Compound	Space group	System	Method	Net magnetic moment [μB per atom]
YMn₆Ge₆	P6/mmm	-	TPSS	0.89
NiPt(112̄0) surface	R3̄m	8.0 Å film	LDA	0.50
Y₃FeCu	P6₃/m	-	PBE	0.03
PtNi₅	Pmmm	-	LDA	0.60